Simulation summary

Compound	Space group	Case	Method	Atomic volume [Å³/atom]
GaAlIn2Se6	P1	-	PBEsol	26.5
Cu3V	Fm-3m	-	HSE06	12.1
SiN2	Pa-3	-2% uniaxial strain along [111]	N12	7.0
AlIn4Sb3P2	Cm	-	BEEF-vdW	31.3
Al2InP2As	P3m1	+3% biaxial strain in the (10-10) plane	GFN1-xTB (tight binding)	23.9
In2Al2Sb3As	R3m	-	PBEsol	30.3
La2Zn3	P-3m1	-	PBEsol	21.6
RbKH2I4	I422	-	LDA	32.1